{"formula": "Si3Ge3N8", "sg": "R-3m", "xc": "revPBE", "remark": "doubtful: it includes the strain energy of another functional's geometry", "formation enthalpy [eV per atom]": -0.19}
{"formula": "alpha-PbF2 (001)", "sg": "Pnma", "case": "slab thickness = 3.8 Å", "xc": "PBEsol", "electron affinity [eV]": 2.30}